Computed values

| Compound | Symmetry | Case | Method | Remark | Result |
|---|---|---|---|---|---|
| double perovskite MgBa2TeO6 | - | - | HSEsol | - | magnetic moment 0.0 μ_B/atom |
| AgNbZr | P4/nmm | - | r2SCAN | - | average volume per atom 19 Å^3/atom |
| Ag5Cd8 | I-43m | - | r2SCAN | - | bulk modulus B0 80 GPa |
| Ba8Sr7Bi8In8RhO48 | P1 | (10-1) surface | r2SCAN | - | γ_surf 0.9 J/m2 |
| magnesium indium telluride (MgIn2Te4) | I-4 | (100) surface plane | band alignment in G0W0 (on r2SCAN's bands) | about 0.7 eV less on a face of like energy | E_vac − E_VBM at the G0W0 level 6.95 eV; E_vac − E_CBM (G0W0, most stable face) 4.59 eV |
| delafossite ScAgO2 | - | - | G0W0@r2SCAN (with r2SCAN's spin-orbit coupling added) | - | calculated min. direct gap (G0W0, incl. SOC) 4.32 eV; calculated Eg,dir − Eg (G0W0+SOC) 0.63 eV |
| Ta2CaN4 | Cmcm | - | r2SCAN | - | magnetic moment 0.0 μ_B/atom |
| thallium(I) arsenate (Tl3AsO4) | P6_3 | - | an optimally tuned hybrid with spin-orbit coupling | - | calculated energy band gap 3.9 eV |